crystal, symmetry, system, method, total magnetic moment per atom [μB/atom]
CuCoSe2, P-4m2, at the lattice parameters of MnCoSe2, hybrid DFT (HSE06), 0.58